DFT results

Calculations on F6 N1 O2 P1 (C2/m) ((001) in-plane biaxial strain of +1%) with MACE-MPA-0+D3(BJ) (machine-learned potential) yield a total energy per atom referenced to zero strain of 0.134 meV/atom and an avg. in-plane stress (+ = tension) of 0.157 GPa.

Calculations on Sr3Hg2P4 (C2/m) (+2% biaxial strain in the (010) plane) with r²SCAN yield a total energy per atom referenced to zero strain of 5.916 meV/atom and an avg. in-plane stress (+ = tension) of 1.924 GPa.

Calculations on Al4 As1 Bi5 Ga2 (P3m1) ((11-20) in-plane biaxial strain of +2%) with r²SCAN yield a total energy per atom referenced to zero strain of 6.824 meV/atom and an avg. in-plane stress (+ = tension) of 1.855 GPa.

Calculations on gahnite (ZnAl2O4) (uniaxial [110] strain of +1%) with PBEsol yield a total energy per atom referenced to zero strain of 0.738 meV/atom and a uniaxial stress (tension positive) of 2.723 GPa.